In experiments on Co (β (HCP), P63/mmc), the mean surface energy is 2.1 J/m². alpha-Co (10$\bar{1}$0) (space group P6$_3$/mmc) (12.8 Å thick layer) was studied in GGA-PBEsol, where its surface energy equals 2.69 J m⁻².